Computed values

Formula; System; Method; Remark; Binding energy E_b of the hafnium 4f7/2 level with respect to the vacuum level of the surface without adsorbates (calibrated to one measured line) [eV]
bare monoclinic HfO2(001); "surface Hf atom (bonded to 5 O, and to Cl of the adsorbate; 1.2 Å below the adsorbate-free surface's top heavy atom; one of 2 alike) beside reacted AlCl3 (split into AlCl2 (on Hf and O) and Cl (on Hf)), coverage 0.95 per nm²"; r2SCAN ΔSCF on r2SCAN+rVV10 geometries; "its lab check passed, but had no case like this; the surface is metastable, as it has a lower form; its calibration, in a metal, may not carry over; other products may be lower; less sure for a transition metal in a compound"; 22.21